tetragonal Rh5CuIn4 (P4/mmm) was studied in r2SCAN meta-GGA, where its reflectivity (450 nm) equals 50 %, its reflectivity (550 nm) equals 51 %, its reflectivity (633 nm) equals 54 % and its reflectivity (650 nm) equals 54 %.

tetragonal CaCuSi (I4_1md) was studied in r2SCAN meta-GGA, where its reflectivity (450 nm) equals 50 %, its reflectivity (550 nm) equals 61 %, its reflectivity (633 nm) equals 60 % and its reflectivity (650 nm) equals 58 %.

Within r2SCAN meta-GGA, tetragonal Ni4Rh3Cu (I4/mmm) is found to have a reflectivity (450 nm) of 70 %, a reflectivity (550 nm) of 71 %, a reflectivity (633 nm) of 72 % and a reflectivity (650 nm) of 72 %.

Y2Cu2SnSi (P-6m2) was studied in r2SCAN meta-GGA, where its reflectivity (450 nm) equals 31 %, its reflectivity (550 nm) equals 46 %, its reflectivity (633 nm) equals 59 % and its reflectivity (650 nm) equals 62 %.

HfZr2IrAu2Al3 (Amm2) was studied in r2SCAN meta-GGA, where its reflectivity (450 nm) equals 47 %, its reflectivity (550 nm) equals 49 %, its reflectivity (633 nm) equals 49 % and its reflectivity (650 nm) equals 49 %.

Within r2SCAN meta-GGA, tetragonal Mg2Au3 (I4/mmm) is found to have a reflectivity (450 nm) of 70 %, a reflectivity (550 nm) of 79 %, a reflectivity (633 nm) of 81 % and a reflectivity (650 nm) of 81 %.

Within r2SCAN meta-GGA, monoclinic MgZr3P4 (P2/c) is found to have a reflectivity (450 nm) of 35 %, a reflectivity (550 nm) of 40 %, a reflectivity (633 nm) of 39 % and a reflectivity (650 nm) of 39 %.

tetragonal SrIrSn2Ge (I4mm) was studied in r2SCAN meta-GGA, where its reflectivity (450 nm) equals 53 %, its reflectivity (550 nm) equals 50 %, its reflectivity (633 nm) equals 56 % and its reflectivity (650 nm) equals 56 %.

Within r2SCAN meta-GGA, orthorhombic Zn3In5 (Cmmm) is found to have a reflectivity (450 nm) of 91 %, a reflectivity (550 nm) of 91 %, a reflectivity (633 nm) of 90 % and a reflectivity (650 nm) of 90 %.

Within r2SCAN meta-GGA, tetragonal Ti2FeNi (P4/mmm) is found to have a reflectivity (450 nm) of 49 %, a reflectivity (550 nm) of 48 %, a reflectivity (633 nm) of 50 % and a reflectivity (650 nm) of 50 %.

orthorhombic Pd2Pt7CuSb2 (Cmmm) was studied in r2SCAN meta-GGA, where its reflectivity (450 nm) equals 62 %, its reflectivity (550 nm) equals 63 %, its reflectivity (633 nm) equals 64 % and its reflectivity (650 nm) equals 64 %.

tetragonal Ba3Au2In (P4/mmm) was studied in r2SCAN meta-GGA, where its reflectivity (450 nm) equals 44 %, its reflectivity (550 nm) equals 48 %, its reflectivity (633 nm) equals 53 % and its reflectivity (650 nm) equals 54 %.

orthorhombic YPdPtAg (Pmmm) was studied in r2SCAN meta-GGA, where its reflectivity (450 nm) equals 54 %, its reflectivity (550 nm) equals 54 %, its reflectivity (633 nm) equals 58 % and its reflectivity (650 nm) equals 58 %.

monoclinic ZnSc6Se5 (C2/m) was studied in r2SCAN meta-GGA, where its reflectivity (450 nm) equals 29 %, its reflectivity (550 nm) equals 38 %, its reflectivity (633 nm) equals 46 % and its reflectivity (650 nm) equals 47 %.

Within r2SCAN meta-GGA, tetragonal La2Ni2Pd (P4/mbm) is found to have a reflectivity (450 nm) of 53 %, a reflectivity (550 nm) of 56 %, a reflectivity (633 nm) of 56 % and a reflectivity (650 nm) of 57 %.

hexagonal PtZn2In (P6_3/mmc) was studied in r2SCAN meta-GGA, where its reflectivity (450 nm) equals 62 %, its reflectivity (550 nm) equals 57 %, its reflectivity (633 nm) equals 54 % and its reflectivity (650 nm) equals 53 %.

Within r2SCAN+U, cubic SrCu3Rh4O12 (Im-3) is found to have a reflectivity (450 nm) of 37 %, a reflectivity (550 nm) of 36 %, a reflectivity (633 nm) of 33 % and a reflectivity (650 nm) of 33 %.

Within r2SCAN meta-GGA, orthorhombic Sr3In8Ga3 (Immm) is found to have a reflectivity (450 nm) of 68 %, a reflectivity (550 nm) of 67 %, a reflectivity (633 nm) of 62 % and a reflectivity (650 nm) of 62 %.

Rh5Ir2Zn (I4/mmm) was studied in r2SCAN meta-GGA, where its reflectivity (450 nm) equals 71 %, its reflectivity (550 nm) equals 77 %, its reflectivity (633 nm) equals 78 % and its reflectivity (650 nm) equals 78 %.

Within r2SCAN meta-GGA, hexagonal CaPt5 (P6/mmm) is found to have a reflectivity (450 nm) of 60 %, a reflectivity (550 nm) of 64 %, a reflectivity (633 nm) of 67 % and a reflectivity (650 nm) of 66 %.

Within r2SCAN meta-GGA, tetragonal W4Rh5Zn (P4/mmm) is found to have a reflectivity (450 nm) of 60 %, a reflectivity (550 nm) of 62 %, a reflectivity (633 nm) of 62 % and a reflectivity (650 nm) of 62 %.

Within r2SCAN+rVV10, orthorhombic La3Sb2S (Immm) is found to have a reflectivity (450 nm) of 34 %, a reflectivity (550 nm) of 32 %, a reflectivity (633 nm) of 31 % and a reflectivity (650 nm) of 31 %.

cubic CaMn3Ga4O12 (Im-3) was studied in r2SCAN+U, where its reflectivity (450 nm) equals 16 %, its reflectivity (550 nm) equals 13 %, its reflectivity (633 nm) equals 11 % and its reflectivity (650 nm) equals 11 %.

tetragonal Mg2PdSn2 (I4_1/amd) was studied in r2SCAN meta-GGA, where its reflectivity (450 nm) equals 58 %, its reflectivity (550 nm) equals 59 %, its reflectivity (633 nm) equals 60 % and its reflectivity (650 nm) equals 58 %.

Hf2Ir3Pt3 (Pmmm) was studied in r2SCAN meta-GGA, where its reflectivity (450 nm) equals 53 %, its reflectivity (550 nm) equals 46 %, its reflectivity (633 nm) equals 49 % and its reflectivity (650 nm) equals 49 %.

monoclinic Sc2MgSn3 (C2/c) was studied in r2SCAN meta-GGA, where its reflectivity (450 nm) equals 61 %, its reflectivity (550 nm) equals 60 %, its reflectivity (633 nm) equals 59 % and its reflectivity (650 nm) equals 59 %.

Ca2Mg3Zn3Ge3 (P-62m) was studied in r2SCAN meta-GGA, where its reflectivity (450 nm) equals 58 %, its reflectivity (550 nm) equals 47 %, its reflectivity (633 nm) equals 43 % and its reflectivity (650 nm) equals 42 %.

Within r2SCAN meta-GGA, rhombohedral Ba2Pd6CuP (R-3m) is found to have a reflectivity (450 nm) of 53 %, a reflectivity (550 nm) of 47 %, a reflectivity (633 nm) of 46 % and a reflectivity (650 nm) of 47 %.

Within r2SCAN meta-GGA, monoclinic CaAu3Al3 (P2_1/m) is found to have a reflectivity (450 nm) of 57 %, a reflectivity (550 nm) of 62 %, a reflectivity (633 nm) of 67 % and a reflectivity (650 nm) of 68 %.

tetragonal Mg2PdGa8 (P4/mmm) was studied in r2SCAN meta-GGA, where its reflectivity (450 nm) equals 80 %, its reflectivity (550 nm) equals 82 %, its reflectivity (633 nm) equals 81 % and its reflectivity (650 nm) equals 81 %.

Within r2SCAN meta-GGA, Ca5PtGa2 (I4/mcm) is found to have a reflectivity (450 nm) of 54 %, a reflectivity (550 nm) of 55 %, a reflectivity (633 nm) of 53 % and a reflectivity (650 nm) of 54 %.

Within r2SCAN meta-GGA, orthorhombic SrCaGe2 (Pmc2_1) is found to have a reflectivity (450 nm) of 41 %, a reflectivity (550 nm) of 47 %, a reflectivity (633 nm) of 41 % and a reflectivity (650 nm) of 40 %.